Calculated properties

Ir7Ga (Fm-3m) was studied in r2SCAN meta-GGA, where its formation energy from the elements equals -0.09 eV/atom.